Computed values

compound, system, theory, remark, formation energy in the Na-rich limit (bulk Na reference) [eV], E_sol vs. isolated Na atom [eV]
Na_i in Si-rich a-SiN:H with 13 at.% H, "q = +1, midgap Fermi level, mean over the most stable site in each supercell", PBEsol on r2SCAN geometries, not checked against measurements; the glass is a bond-switching model, -0.78, -1.93